At the HSE06 on r²SCAN geometries level, a Ga atom (bonded to 4 O; 2.67 Å from the defect) at interstitial H (charge -1; as a hydroxyl; nearest metals Zn at 2.5 Å, Zn at 2.5 Å, In at 2.7 Å, Ga at 2.7 Å and Zn at 3.2 Å) in amorphous In-Ga-Zn-O (In:Ga:Zn = 2:1:3) (remark: such values missed their lab check; a learned potential made the glass; it may ionize in a larger cell; metals trap two of the electrons, and in HSE06 such forms are almost never as stable as charge +1) shows a gallium-71 quadrupolar coupling C_Q of -24.4 MHz.

According to DD-PBE0 on HSE06 geometries, the complex formed by lanthanum at the zirconium position and hydrogen in an interstitial position in monoclinic O$_{2}$Zr (charge +1, spin 1/2, about C1 symmetry, nucleus: Zr with 7 O at 2.03 to 2.45 Å, 2.06 Å from the atom with the most spin) (remark: a lower, rearranged state exists; the isotropic part lacks core polarization) has an anisotropic component (A∥ − A$_{iso}$)/2 of the ⁹¹Zr hyperfine tensor of 0.81 MHz.

According to RPBE, cubic CoFe (space group Pm-3m) (pure shear stress on the (110) plane in the [1-11] direction) (remark: not checked against measurements) has an engineering shear strain γ at the ideal shear strength of 17.5 %.

At the DD-PBE0 on r²SCAN geometries level, an extra Mg atom in hydrogenated amorphous silicon carbonitride (SiCN:H) with 21% H (charge 0, mean over cells) (remark: not checked against measurements; the glass is a bond-switching model; the guest binds to a flaw of the glass in some cells; a lower path may be missing; the glass settles at the lowest site, which raises the barrier) shows a migration energy barrier to a distance of 10 Å, referenced to the lowest site of 2.70 eV.

According to DD-PBE0, O interstitial in amorphous InGaZnO$_{4}$ (at a site where it rests at charge 0 as a peroxide ion, with O bonded to Ga at 2.04 Å, Zn at 2.16 Å, In at 2.27 Å, and O bonded to Ga at 2.06 Å, Ga at 2.15 Å, In at 2.42 Å) (remark: a learned potential made the glass; not checked against measurements, and a related check on crystals missed; one site in one model; includes a lasting rearrangement of the glass) has a (0/2-) CTL below the CBM of 1.39 eV.

At the TASK on r²SCAN geometries level, anatase TiO2 (I41/amd) with Cl on 1.56% of the O sites (9.1×10²⁰ cm⁻³) (periodic array of neutral dopants, at the undoped r2SCAN lattice, site symmetry m, no spin-orbit coupling) (remark: not checked against measurements; another form is close in energy, and other methods may prefer it) shows a v$_{doped}$/v$_{undoped}$ (band velocity at the Fermi surface, supercell folding corrected) of 0.94, a fraction of spectral weight remaining in the unfolded band at the Fermi surface (FS) of 92 %, a Cl-derived fraction of the band at the Fermi level E$_{F}$ of 0.1 % and a site-projected band weight at the Fermi surface (replaced atom, before doping) of 0.0 %.

According to PBEsol ΔSCF on r²SCAN+rVV10 geometries, a surface O atom (bonded to H and 2 Al, and to Al of the adsorbate; donating 2 H bonds to O; level with the adsorbate-free surface's top heavy atom; one of 3 alike) beside intact adsorbed AlI3 on surface-hydroxylated (0001) α-Al$_{2}$O$_{3}$ (areal density of bridging OH = 15.3 nm⁻²) (adsorption density 0.73 nm⁻²) (remark: its lab check passed, but had no case like this) has a BE(O 1s) relative to E$_{vac}$ of the surface prior to adsorption (single-line experimental calibration) of 536.26 eV and an oxygen 1s core-electron binding energy shift (ΔCEBE) from the same level in the substrate of 1.91 eV.

At the PBEsol on r²SCAN+rVV10 geometries level, a shorted capacitor of polar (Pca21) Hf0.5Zr0.5O2 (001) between Mo(110) electrodes (10 cation planes thick, ordered alloy, bcc Mo strained to fit the film, abrupt single-domain model, polarization counted from cubic fluorite) (remark: the same calculation in r2SCAN+rVV10 missed its lab check; includes any change in the interface's bonding) shows a change in electron barrier height on polarisation reversal (pointing away from the electrode minus towards it) of 0.11 eV.

According to r²SCAN+rVV10, the band of the O-H stretch of hydrogen-bonded OH bonded to three Mg (the higher in wavenumber of 2 such; one mode per cell) at the reacting site after the step O-H* + Hf(NMe2)4 → O-Hf(NMe2)3* + HNMe2 on hydroxylated MgO(111), with 13.1 bridging OH per nm² (0.9 nm² cell) (remark: the product may have lower forms) has a bond length averaged over the stretching bonds of 0.968 angstrom, a Cartesian harmonic force constant k coupling the two atoms along their bond of 45.6 eV/Å² and a length of the H···N hydrogen bond of 2.10 angstrom.

At the hybrid DFT (HSE06) level, nickel at a substitutional site in diamond-cubic Ge (space group Fd-3m) (most stable configuration of each charge state) (remark: the spin is unsure; a charge isn't stable at this strain) shows an ε(0/-1) − E$_{VBM}$ at -2% (001) biaxial strain, lowest-energy orientation of -0.007 eV and an ε(0/-1) − E$_{VBM}$ at +2% (001) biaxial strain, lowest-energy orientation of -0.115 eV.

At the r²SCAN+rVV10 level, the band of the skeletal bend at C bonded to O and Ru (mixed with the skeletal bend at Ru bonded to two C and three O; torsion of OH bonded to Si; the lower in wavenumber of 2 such; one mode per cell) at the reacting site after the step O-Ru(C5H5)(CO)2* + H2O → O-Ru(OH)(CO)2* + CpH (earlier: RuCpEt(CO)2 binds at O-H and loses Et as C2H6) on α-cristobalite SiO2(101) with 4.9 single silanols per nm² (1.6 nm² cell) (remark: not checked against measurements; the product may have lower forms; less sure, as it couples to atoms that were held) shows an IR intensity per cell from the dynamic dipole normal to the surface of 2.5 km/mol.

According to DD-PBE0 on HSE06 geometries, the complex formed by carbon at the oxygen position and lanthanum at the hafnium position in o-HfO$_{2}$ (space group Pca2$_{1}$) (charge 0, spin 1/2, on the O site with 4 Hf at a mean 2.18 Å, about C1 symmetry, nucleus: Hf with 7 O at 1.99 to 2.61 Å and 1 C at 2.14 Å, 2.14 Å from the atom with the most spin) (remark: the electron may be partly the host's own) has a N↑ − N↓ in the atom's Voronoi cell of 0.002 electrons.

According to DD-r²SCAN + one-dimensional multiphonon theory with HSE06 coupling, gold at the indium position in cubic In$_{2}$O$_{3}$ (In site, CN = 6 (O), d$_{avg}$ = 2.19 Å, M = 1 μB (q = +1), 0 μB (q = 0), metastable at q = +1) (remark: one charge is never the lowest (negative U); the host also self-traps holes; depends on where the coupling is taken; such values missed their lab check badly, and real capture can be far faster) has a σ$_{p}$ (direct multiphonon, 300 K, q = 0) of 3.1e-17 cm².

According to transition-state theory on r²SCAN+rVV10, one Ne atom in Ta$_{2}$O$_{5}$ in the amorphous state (at one cell's bottleneck, in a ring of 5 Ta and 5 O atoms, centred 1.79 Å from the nearest atom of the undisturbed glass, closest contact Ne to O 2.19 Å) (remark: not checked against measurements; a learned potential made the glass; uncertain by an order of magnitude or more; a real film may be far more permeable) has a decadic logarithm of the gas permeability coefficient in mol·m⁻¹·s⁻¹·Pa⁻¹ for that cell at infinite dilution and 25 °C of -47.2, a decadic logarithm of the gas permeability coefficient in mol·m⁻¹·s⁻¹·Pa⁻¹ for that cell at infinite dilution and 200 °C of -34.9 and a decadic logarithm of the gas permeability coefficient in mol·m⁻¹·s⁻¹·Pa⁻¹ for that cell at infinite dilution and 400 °C of -28.6.

According to DFT-PBEsol, the band of the N-H stretch of weakly hydrogen-bonded NH bonded to Ru and Si (one mode per cell) at the reacting site after the step N-H* + Ru(EtCp)(dmpd) → N-Ru(EtCp)* + Hdmpd (dmpd = 2,4-dimethylpentadienyl) on β-phase Si$_{3}$N$_{4}$ (0001) surface with areal densities of 6.0 NH$_{2}$/nm² and 6.0 NH/nm² (cell area 1.5 nm²) (remark: not checked against measurements; the product may have lower forms; rough, from few k-points) has an IR band intensity per simulation cell (sum over both field directions parallel to the surface) of 67 km/mol.

According to DFT (r2SCAN), In on Si's site with added H near the interface of pseudomorphic Si0.75Ge0.25 on Si(001) (3.4 Å into the Si from interface 1) (remark: one site in one model; not checked against measurements) has a passivation reaction energy relative to H$_{2}$ molecules, with the Fermi level at Si$_{0.75}$Ge$_{0.25}$ midgap (negative if exothermic) of 0.65 eV.